Calculated properties

1. alpha-Ga2O3 (space group R-3c), P on Ga's site, neutral, 1e20 defects/cm³, averaged over directions: HSE06 (partly with r2SCAN force constants) + T-matrix and Boltzmann transport (remark: the same calculation in r2SCAN missed its lab check) thermal conductivity (lattice part, 200 K) 19.9 W/m·K, thermal conductivity (lattice part, 400 K) 9.56 W/m·K, thermal conductivity (lattice part, 600 K) 6.49 W/m·K
2. formation of MoO(SiH3)(OH)Cl2 from MoO2Cl2 and SiH4 via gas-phase addition: ωB97X-D3(BJ) hydrogen–silicon distance across the broken bond in the product 4.52 Å, product Mayer bond order for the broken hydrogen–silicon bond 0.00, distance between the newly bonded Mo and Si atoms in the product 2.56 Å, Mo-Si Mayer BO (bond formed, product) 0.87, distance between the newly bonded H and O atoms in the product 0.97 Å, H-O Mayer BO (bond formed, product) 0.94
3. O(2×2)/Ru(0001) surface with hcp-site O at 1/4 ML coverage, Cl atom (bonded to Ta; one of 2 alike) of intact adsorbed TaCl5, coverage 0.99 per nm²: r2SCAN on r2SCAN+rVV10 geometries ground-state Bader charge of Cl -0.53 e, q_Bader(Cl) with the core hole (hole charge included) 0.03 e, adsorbate Bader electron gain in the core-hole state (overstates charge transfer) 0.84, range of initial-state Cl 2p3/2 core-level shifts among like atoms (max − min) 0.13 eV
4. Fe_Ti–V_O defect dipole at a (100) 180° ferroelectric domain wall in tetragonal PbTiO3, with a and b clamped to SrTiO3, charge +1, defect at (0.5, 0.5, 0.5) and (0.5, 0.5, 0) of the non-polar parent's cell, one defect per 65 Å² of wall: r2SCAN+rVV10 (remark: not checked against measurements; the defect partly reverses its neighbours; uncorrected for its images' field, which can attract the wall) binding energy of the defect to the domain wall, positive for attraction 0.174 eV, abs(ΔE) between the two domains 0.114 eV
5. SiO2(101) (α-cristobalite, single SiOH: 4.9 nm⁻²), C atom (in C6H17HfN2Se; bonded to 2 H, N and C; one of 2 alike) of the adsorbed product of the step O-Hf(NEtMe)3* + H2Se → O-Hf(NEtMe)2(SeH)* + HNEtMe (earlier: Hf(NEtMe)4 binds at O-H and loses NEtMe as HNEtMe), coverage 0.61 per nm²: r2SCAN+rVV10 (remark: the product may have lower forms) length of the C–H bond 1.10 Å, length of the C–N bond 1.46 Å, length of the C–C bond 1.53 Å, height relative to the topmost heavy atom of the surface before adsorption 2.1 Å
6. amorphous In-Ga oxide (In:Ga = 1:1), O atom (bonded to 4 In; 2.99 Å from the defect) at an O vacancy holding one H (charge +1; as H on metal; the missing O was bonded to 3 In; nearest metals In at 2.0 Å, In at 2.1 Å, In at 2.5 Å, Ga at 3.2 Å and In at 3.5 Å): HSE06 on r2SCAN geometries (remark: such values missed their lab check; a learned potential made the glass) ¹⁷O quadrupolar coupling constant C_Q 1.69 MHz
7. the gas-phase dissociative electron attachment e⁻ + SnH(SiH3) → SnH + SiH3⁻: PBE0-D3(BJ)//ωB97X-D3(BJ) (remark: not checked against measurements) 0 K thermochemical threshold energy 0.85 eV
8. amorphous In-Ga oxide (In:Ga = 3:1), In atom (bonded to 6 O; to 5 O without the defect; 2.66 Å from the defect) at interstitial H (charge +1; as a hydroxyl; nearest metals In at 2.5 Å, In at 2.7 Å, In at 2.7 Å, In at 2.9 Å and In at 3.2 Å): r2SCAN meta-GGA (remark: such values missed their lab check, which had only other elements; a learned potential made the glass) C_Q (e²qQ/h) of ¹¹⁵In 187 MHz, EFG asymmetry parameter η 0.11
9. C adlayer on the Al-terminated θ-CuAl2(001) surface, 1.46 nm² cell: RPBE//rev-vdW-DF2 (remark: not checked against measurements; the surface itself rearranges) average formation energy per adsorbate at a coverage of 8.2 nm⁻², relative to gas-phase CH4 and H2 2.19 eV, average formation energy per adsorbate at a coverage of 10.9 nm⁻², relative to gas-phase CH4 and H2 2.29 eV
10. gas-phase reaction Ni(nacnac)2 → Ni(nacnac) + nacnac, nacnac: N,N'-dimethyl-2,4-pentanediiminato: a collision-limit estimate on ωB97M-V//PBE0-D3(BJ) (remark: not checked against measurements) maximum possible log10 k∞ at 200 °C, k∞ in s⁻¹ -18.8, maximum possible log10 k∞ at 300 °C, k∞ in s⁻¹ -11.9, maximum possible log10 k∞ at 400 °C, k∞ in s⁻¹ -7.0
11. gaseous OsI4, name: osmium tetraiodide: CCSD(T)//ωB97X-D3(BJ) (remark: not checked against measurements; probably a little low, as the bonds to iodine come out too short) EA (vertical) 2.64 eV, VDE of the anion 3.91 eV
12. polar orthorhombic HfO2 doped with 6.25% Al (cation-site basis) with both compensating (1.56%) and uncompensated (1.56%) vacancies on the O sites, stress-free, one quasi-random Hf30Al2O62 cell, lowest unconstrained path found for polarization reversal in 32 formula units: DFT-LDA (remark: not checked against measurements; the saddle is unconfirmed; a path that begins at a vacancy wasn't tried) switching barrier E_b 61.2 meV per formula unit